First-principles data

r²SCAN+rVV10 gives the reaction [C6H5N]H* + Hf(NMe2)4 → [C6H5N]Hf(NMe2)3* + HNMe2 (Hf(NMe2)4 = tetrakis(dimethylamido)hafnium) at a full inhibitor layer of aniline (bound by aniline → C6H6N* + H*; 1.4 per nm²) on dried amorphous SiO2, with strained, exposed Si and 1.4 free OH per nm² (1.45 nm² cell) (remark: an unconfirmed saddle; one patch of a glass that a learned potential made; the slab has a lower form) a Bader charge of the reacting H atom at the transition state of 0.41 e and a Bader charge of the reacting Hf atom at the transition state of 2.42 e.
r²SCAN+rVV10 predicts that the reaction O-H* + MoO2Cl2 → O-MoO2Cl* + HCl on aminated monoclinic HfO2(001), with 3.8 bridging NH2 and 3.8 bridging OH per nm² (1.06 nm² cell) (remark: the saddle may be that of another motion; the slab has a lower form) has a Bader charge of the reacting H atom at the transition state of 0.62 e, a Bader charge of the reacting Mo atom at the transition state of 2.47 e and a Bader charge of the reacting Cl atom at the transition state of -0.47 e.
r²SCAN+rVV10 predicts that the reaction RuCp2 → C10H9Ru* + H* (by C-H scission; RuCp2 = bis(cyclopentadienyl)ruthenium) on bare TiC(100) (1.21 nm² cell) has a Bader charge of the reacting H atom at the transition state of 0.21 e.
r²SCAN+rVV10 predicts that the reaction C4H7O2* + H2O → nPrCOOH + OH* at a full inhibitor layer of butanoic acid (bound by nPrCOOH → C4H7O2* + ½ H2; 6.3 per nm²) on clean Ru(0001) (in-plane cell area 1.57 nm²) (remark: the saddle may be that of another motion) has a Bader charge of the reacting H atom at the transition state of 0.66 e.
r²SCAN+rVV10 predicts that the reaction C2H5O* + H2O → EtOH + OH* at a full inhibitor layer of ethanol (bound by EtOH + OH* → C2H5O* + H2O; 5.6 per nm²) on OH-covered Cu₂O(100) (5.6 bridging OH per nm²), a model for native Cu oxide (in-plane cell area 1.43 nm²) has a Bader charge of the reacting H atom at the transition state of 0.64 e.
r²SCAN+rVV10 predicts that the reaction C2H3O2* + H2O → AcOH + OH* at a full inhibitor layer of acetic acid (bound by AcOH → C2H3O2* + ½ H2; 7.2 per nm²) on clean Pt(111) (in-plane cell area 1.67 nm²) has a Bader charge of the reacting H atom at the transition state of 0.65 e.
r²SCAN+rVV10 predicts that the reaction [C6H6N]H* + Hf(NMe2)4 → [C6H6N]Hf(NMe2)3* + HNMe2 (Hf(NMe2)4 = tetrakis(dimethylamido)hafnium) at a full inhibitor layer of aniline (bound by aniline → aniline*; 0.9 per nm²) on amorphous Al2O3 with 7.2 F per nm² (1.11 nm² cell) (remark: an unconfirmed saddle; one patch of a glass that a learned potential made; the slab has a lower form) has a Bader charge of the reacting H atom at the transition state of 0.49 e and a Bader charge of the reacting Hf atom at the transition state of 2.46 e.
r²SCAN+rVV10 gives the reaction [C6H5N]H* + Hf(NMe2)4 → [C6H5N]Hf(NMe2)3* + HNMe2 (Hf(NMe2)4 = tetrakis(dimethylamido)hafnium) at a full inhibitor layer of aniline (bound by aniline → C6H6N* + ½ H2; 3.9 per nm²), less one molecule per cell, on clean Cu(100) (in-plane cell area 1.01 nm²) a Bader charge of the reacting H atom at the transition state of 0.46 e and a Bader charge of the reacting Hf atom at the transition state of 2.48 e.